Calculated properties

compound  symmetry  system  method  remark  result
elementary step CH3CH2I* ⟶ C2H5* + I* on a Ru(0001) surface precovered with 2,4-dimethylpentadienyl (C7H11) at 1.3 nm⁻²  -  1.59 nm² cell, dmpd: 2,4-dimethylpentadienyl  r²SCAN+rVV10//rev-vdW-DF2  the same calculation in rev-vdW-DF2 missed its lab check on clean surfaces' barriers; any barrier to entering the layer is left out; further bonds break past the saddle  apparent activation barrier, referenced to the gas-phase reactant -1.24 eV
palladium silicide  P-62m  yttrium diffusing by the vacancy mechanism, on Pd's site, paired with a vacancy of Pd  optB86b-vdW on r²SCAN geometries  the same calculation in r2SCAN missed its lab check  E_a for diffusion at constant c_v 1.03 eV
cuprous oxide  Pn-3m  point defect H(i), net spin 1 μB at charge 0 and 0 μB at charge -1, in a metastable form at charge 0  HISS  such values missed their lab check  Franck–Condon shift d_FC in charge state 0, from the geometry of charge state -1 0.50 eV; Franck–Condon shift d_FC in charge state -1, from the geometry of charge state 0 0.36 eV
α-quartz GeO2  P3121  Cl migration by the vacancy mechanism, path: the lowest for long-range travel along one line, on O's site, paired with a vacancy of O, charge +3  r2SCAN  the pair may not be bound; a rival form or path lies close; depends on the cell's size; not checked against measurements  diffusion barrier at -1.5% volume change under isotropic (hydrostatic) strain 2.260 eV; diffusion barrier at +1.5% volume change under isotropic (hydrostatic) strain 2.386 eV; E_m at -2% biaxial (001) in-plane strain 2.300 eV; E_m at +2% biaxial (001) in-plane strain 2.352 eV; activation energy for migration in the most favorable orientation, uniaxially stressed along [100] to -1% strain 2.314 eV; activation energy for migration in the most favorable orientation, uniaxially stressed along [100] to +1% strain 2.314 eV
hafnium silicate  I4_1/amd  Br(i) migration, path: the lowest for long-range travel along one line, charge +1  r2SCAN  a rival form or path lies close; not checked against measurements  lowest principal value of the migration dipole tensor, P_saddle − ⟨P_ground⟩ with the ground state averaged over its orientations (positive when it dilates the lattice) -6.9 eV; intermediate principal value of the saddle-point elastic dipole tensor relative to the orientation-averaged ground state (positive = expansive) 0.3 eV; largest principal value of the saddle-point elastic dipole tensor relative to the orientationally averaged ground-state dipole tensor (positive for lattice expansion) 20.0 eV
polar Pca2₁ phase of HfO2 with 3.12 cat.% Y and 3.12 cat.% V  -  stress-free, one quasi-random Hf30YVO64 cell  PBEsol  -  one third of the trace of the static dielectric tensor at fixed strain 25.7; static k value along the long a-axis at fixed strain 23.9; ε_22^S (static) 27.2; static k value along the polar c axis at fixed strain 26.0
hexagonal 2H-WSe2 (P63/mmc) with W sites 4.17% occupied by Ru (6.7×10²⁰ dopants/cm³)  -  bulk layered crystal, periodic array of neutral dopants, at the undoped r2SCAN+rVV10 lattice, site symmetry mm2, no spin-orbit coupling  HSE06 on r²SCAN+rVV10 geometries  not checked against measurements; another form is close in energy, and other methods may prefer it  energy of the electron valley a fraction 0.25 from K toward H, referenced to the CBM, undoped host 0.257 eV; Δ energy of the conduction valley 0.25 of the way from K to H above the CBM, doped vs. undoped 0.076 eV; undoped-host depth of the valence-band extremum at K below the valence-band edge 0.190 eV; doping-induced change in the depth of the K valence valley below the VBM -0.025 eV
gaseous Ga(OH)(Me-amd)2  -  name: bis(N,N'-dimethylacetamidinato)(hydroxo)gallium  ωB97M-V without VV10//ωB97X-D3(BJ)  -  μ 4.03 D
amorphous In-Zn mixed oxide with a molar In-to-Zn ratio of 1:2  -  O atom (bonded to 2 In and 2 Zn; 3.71 Å from the defect) at interstitial H (charge -1; as a hydroxyl; nearest metals Zn at 2.4 Å, Zn at 2.5 Å, In at 2.9 Å, Zn at 3.0 Å and In at 3.1 Å)  r2SCAN  such values missed their lab check; a learned potential made the glass; it may ionize in a larger cell; metals trap two of the electrons, and in HSE06 such forms are almost never as stable as charge +1; includes a lasting rearrangement of the glass; the sign means little, as η is near 1  ¹⁷O quadrupolar coupling constant C_Q 1.92 MHz; asymmetry η_Q of the quadrupole coupling tensor 0.94
polar orthorhombic hafnium oxide  Pca2_1  point defect C(O), on the O site with 4 Hf neighbours at a mean 2.18 Å, net spin 1 μB at charge +5 and 0 μB at charge +4  r2SCAN  it has rearranged away from the named sites; one charge is never the lowest (negative U); an unsure charge correction; a lower structure may be missing; such barriers missed their lab check, and real ones can be far lower  Marcus barrier height for electron trapping at the defect with charge +5 1.15 eV; classical barrier to hole trapping by the defect in charge state +4, from configuration-coordinate curves 0.07 eV; Marcus barrier for hole capture in charge state +4 0.07 eV
Nb interstitial in a-Si3N4  -  mean over cells' lowest sites  r²SCAN+rVV10 on r²SCAN geometries  not checked against measurements; a learned potential made the glass; the guest binds to a flaw of the glass in some cells; inside a band  ε(+3/+4) − E_v -0.18 eV
alpha-alumina  R-3c  C(O)–C(O), charge -1, spin 1/2, about C1 symmetry, nucleus: C with 1 C at 1.59 Å and 3 Al at 1.94 to 1.99 Å, part of the defect and with the most spin  PBEsol on HSE06 geometries  -  ¹³C isotropic hyperfine parameter a_iso 37.6 MHz; ¹³C anisotropic hyperfine parameter b (A∥ = a + 2b) 44.4 MHz; integrated spin magnetization in the atom's Voronoi volume 0.473 electrons
HZO  Pc  Mg(Hf)–Ta(Hf), an ordered alloy, in its lowest form at each charge  DD-r²SCAN  the supercell may bias an open shell's anisotropy; not checked against measurements  minimum principal component of the elastic dipole tensor, charge state -2, Fermi level at the valence band maximum (positive for expansion) -3.0 eV; intermediate principal value of the elastic dipole tensor (positive = expansive) for charge state -2, Fermi level at the VBM 2.8 eV; largest principal elastic dipole component, q = -2, Fermi level referenced to and set at the VBM (positive sign for lattice dilation) 5.8 eV
amorphous In-Ga mixed oxide with a molar In-to-Ga ratio of 1:1  -  O atom (bonded to 1 In and 2 Ga; 3.55 Å from the defect) at an O vacancy (charge +2; the missing O was bonded to 2 In and 1 Ga; nearest metals In at 2.1 Å, In at 2.7 Å, Ga at 3.0 Å, Ga at 3.0 Å and Ga at 3.2 Å)  r2SCAN  such values missed their lab check; a learned potential made the glass; includes a lasting rearrangement of the glass  ¹⁷O quadrupolar coupling constant C_Q 5.24 MHz; asymmetry η_Q of the quadrupole coupling tensor 0.45
CaTiO3 (perovskite, 8 f.u. cell, 2 Na in place of Ca, 2 Ta in place of Ti)  -  one quasi-random cell, stress-free, space group P1, pseudocubic axes a ≤ b ≤ c, single domain at 0 K and fixed strain  r²SCAN+rVV10 with PBEsol's Born charges and ε∞  this method missed its lab check; the perovskite cell's tilts and polarity may come from its cation order; the cell is polar, so this may be a frozen ferroelectric's response; its force constants are noisier than usual; r2SCAN+rVV10 overestimates undoped CaTiO3's permittivity  ΔP_a at E = 1 MV/cm (softer polarity) 11.98 μC/cm2; stored energy density ∫E dP from 0 to 1 MV/cm along a, in the softer sense 4.88 J/cm³
diamond cubic Si  Fd-3m  S on Si's site, charge +1, spin 1/2, about Td symmetry, nucleus: S with 4 Si at 2.44 Å, part of the defect, 2.44 Å from the atom with the most spin  r²SCAN on HSE06 geometries  the isotropic part lacks core polarization  A_iso(³³S) 310 MHz; anisotropic ³³S hyperfine parameter b (A∥ = a + 2b) 0.00 MHz
surface reaction HCOOH(ad) → CHOH(ad) + O(ad) on ethylbenzene-modified Mo(321) (1.2 molecules nm⁻²)  -  1.67 nm² cell, PhEt: ethylbenzene  rev-vdW-DF2  this method missed its lab check on clean surfaces' barriers  barrier height from the adsorbed reactant to the transition state 0.42 eV; reverse activation barrier from the separately adsorbed products 1.58 eV
a-HfO2/a-SiO2 between TiN(001) electrodes with 1.7 extra O atoms per nm²  -  N atom (bonded to 6 Ti at 2.09 to 2.17 Å; 2.9 Å from the defect's centre; 2.1 Å into the electrode from the electrode's outer plane against the amorphous HfO2) at O on N's site (in the electrode's outer plane against the amorphous HfO2) in a stack  LAK ΔSCF on r²SCAN geometries  atoms' shifts narrowly missed their lab check; one small model of the interface; the stack has a lower, rebuilt form  N 1s core-electron binding energy (CEBE) from the Fermi level, with one-line calibration to experiment 397.25 eV; N 1s core-electron binding energy (CEBE) minus its mean inside the electrode without the defect 0.13 eV
Ni2Al3  P-3m1  point defect Co(Al), the lowest of the inequivalent sites, rich limits set by the pure elements or spontaneous vacancies, ignoring other compounds  optB86b-vdW on r²SCAN geometries  not checked against measurements  solution energy of Co under Ni-rich conditions, relative to bulk Co 1.07 eV; solution energy of Co under Al-rich conditions, relative to bulk Co 2.10 eV
Ge(100)-2×1 with both atoms of every dimer capped by a single H  -  reaction Ge-H* + SiH(NMe2)3 → Ge-SiH(NMe2)2* + HNMe2 (ligand exchange on a hydrogen-ended surface), 1.28 nm² cell  HSE06-D3(BJ)//r²SCAN+rVV10  not checked against measurements; includes a rearrangement after desorption  E_a,overall incl. desorption (largest energy increase from any state to a later one) 0.74 eV
splitting of surface-bound Ti(CH3)Cl3 into surface-bound Ti(CH2)Cl3 and one hydrogen adatom on the silicon/titanium-terminated (131) face of C54 TiSi2 (a-axis shortest, c-axis longest)  -  -  optB88-vdW//rev-vdW-DF2  the same calculation in rev-vdW-DF2 missed its lab check; a lower path, on which other bonds change too, may exist; it probably has a faster way to split  barrier height from the adsorbed reactant to the transition state 1.35 eV; apparent activation barrier, referenced to the gas-phase reactant -1.79 eV
bare GaP(110)  -  etch step (*P)2(*PCl)GaCl → the surface without it + GaCl(g) (GaCl leaving; once the site has reacted with 1 Cl2), 1.25 nm² cell  r²SCAN+rVV10  it's only for a move to another site; the saddle may be that of another motion  transition-state Bader charge of the reacting Ga atom 0.82 e
an O vacancy with added H near the interface of Al2O3 on In-terminated InP(001)  -  0.1 Å into the amorphous Al2O3 from interface 1, the upper cation-terminated (001) face of InP against Al2O3  r2SCAN  one site in one model; includes a wider rearrangement of the stack; not checked against measurements  H binding energy (positive if bound) relative to interstitial H 4.4 Å into amorphous Al2O3, Fermi level at the CBM of InP -0.51 eV
amorphous indium gallium zinc oxide with an atomic ratio of In:Ga:Zn = 3:1:1  -  O atom (bonded to 2 In and 1 Ga; 3.46 Å from the defect) at interstitial H (charge +1; as a hydroxyl; nearest metals In at 2.6 Å, Ga at 2.7 Å, In at 2.7 Å, In at 2.8 Å and In at 2.8 Å)  LAK on r²SCAN geometries  such values missed their lab check; a learned potential made the glass  ¹⁷O quadrupolar coupling constant C_Q 4.78 MHz
cubic yttrium oxide  -  Al(Y)–N(O), charge 0, spin 1/2, on the Y site with 6 O at a mean 2.28 Å, about C1 symmetry  HSE06  -  total aluminum spin population -0.01 electrons; total nitrogen spin population 0.87 electrons; total oxygen spin population 0.11 electrons; total yttrium spin population 0.02 electrons
borosilicate glass with four B to 15 Si (modelled as Si30B8O72)  -  reaction Si-O + HCl → Si-Cl + H-O of one molecule with one Si-O bond, at one 1.63 Å bond picked for a low product, with the attacked Si bonded to 4 O, and the leaving O to 1 B and 1 Si at an angle of 137° to the bond, before the molecule comes  r²SCAN+rVV10  the glass is a bond-switching model  net charge on the attacked Si by Bader partitioning 3.27 e; atoms-in-molecules (AIM) net charge of the leaving oxygen -1.62 e
zinc-blende boron phosphide  F-43m  point defect Pt(i)  DD-RSH-CAM  a lower state may be missing; a further charge may be stable; this method missed its lab check  lower end of the stable charge-state range 0.00 e
stack of N-terminated rock-salt TaN(111) (bottom) and fcc Rh(111) (top)  -  listed from the bottom up, matched at 3:4 surface cells, strained by up to 0.1%, each crystal's close-packed rows turned from the last one's by 30°  RPBE  the same calculation in r2SCAN missed its lab check; an idealized interface; a layer is distorted or partly rebuilt; counted to the lower form of the bare face  W_adh for TaN (bottom)/Rh (top) 2.36 J/m^2
nickel monoaluminide  Pm-3m  potassium diffusing by the vacancy mechanism, on Al's site, paired with a vacancy of Al  r2SCAN  not checked against measurements; activation energies built on it missed their lab check  migration energy for three-dimensional diffusion 2.68 eV; maximum saddle-point energy of the dopant-moving jumps, with the lowest dopant–vacancy pair as zero 2.68 eV
coherently strained Al0.25Ga0.75N on GaN(0001)  -  Ga atom (bonded to 4 N at 1.91 to 1.96 Å; 3.7 Å from the defect's centre; 3.6 Å into the Al0.25Ga0.75N from the interface at the N face (000-1) of GaN) at interstitial H (charge -1; 0.3 Å into the Al0.25Ga0.75N from the interface at the N face (000-1) of GaN) in a stack  PBEsol ΔSCF on HSE06 geometries  atoms' shifts narrowly missed their lab check; one small model of the interface; the alloy is an ordered stand-in  Ga 2p BE shift vs. the same atom without the defect -0.43 eV; Ga 2p initial-state shift referenced to the same atom without the defect -0.42 eV; core-hole screening contribution to the Ga 2p shift with respect to the same atom in the absence of the defect -0.01 eV
HfO2:Sc (Pca2₁, 12.5% cation-site substitution, 3.12% of O sites vacant for charge balance)  -  clamped to the polar phase's (001) plane at +2% biaxial strain, in its own lowest orientation, one quasi-random Hf28Sc4O62 cell  r²SCAN+rVV10  not checked against measurements  shortest lattice parameter of the pseudocubic cell 4.969 angstrom; second-longest pseudocubic lattice parameter 5.130 angstrom; longest pseudocubic lattice constant 5.309 angstrom
amorphous Ga-Zn mixed oxide with a molar Ga-to-Zn ratio of 1:5  -  O atom (bonded to 1 Ga and 2 Zn at 1.85 to 1.98 Å), defect-free, quenched sample 5  r2SCAN  such values missed their lab check; a learned potential made the glass  ¹⁷O quadrupolar coupling constant C_Q 5.08 MHz; asymmetry η_Q of the quadrupole coupling tensor 0.45